Calculated properties

According to r²SCAN, TiNb3C4 (Pm-3m) has a V/N of 11.0 Å^3/atom.
According to GGA-PBE, the (010) face of Ga3P2As (Imm2) (17.8 Å thin film) has a conduction band minimum below the vacuum level of 4.12 eV.